Simulation summary

Within PBEsol, Pr-doped tetragonal (P42/nmc) ZrO₂ with Pr on 18.8% of cation sites and compensating vacancies on 4.69% of O sites (stress-free, Zr₂₆Pr₆O₆₁ SQS supercell, one configuration) (remark: not checked against measurements; the tetragonal cell is distorted, and is tetragonal only on average; nearer to cubic than to tetragonal) is found to have a mean optical permittivity of 5.36.

Within harmonic transition-state theory on optB88-vdW//rev-vdW-DF2, the reaction Si2Cl6* → 2 SiCl3* on Ni-terminated δ-Ni2Si(100) (axes b < a < c) precovered with 1.9 PF3 per nm² (in-plane cell area 1.05 nm²) (remark: the same calculation in rev-vdW-DF2 missed its lab check on clean surfaces' barriers; close to its periodic image, so may depend on the cell's size; only an estimate, as no saddle converged) is found to have a log10 of the forward rate constant in s⁻¹ (200 °C) of 5.3, a log10 of the forward rate constant in s⁻¹ (300 °C) of 6.5, a log10 of the forward rate constant in s⁻¹ (400 °C) of 7.4 and a log10 of the backward rate constant in s⁻¹ (300 °C, per site at unit coverages) of -11.6.